First-principles data

At the DFT-PBEsol level, lutetium ruthenium boride (LuRuB) (P-62m) (+2% (0001) biaxial strain) shows an average of the two in-plane principal stresses (tension taken as positive) of 5.515 GPa.
At the PET-OMAD-S (machine-learned potential) level, Pb<sub>5</sub>SnS<sub>4</sub>Se<sub>2</sub> (C2/m) (+3% axial strain in the [010] direction) shows a strain energy per atom of 3.156 meV/atom and a uniaxial stress (tension positive) of 1.286 GPa.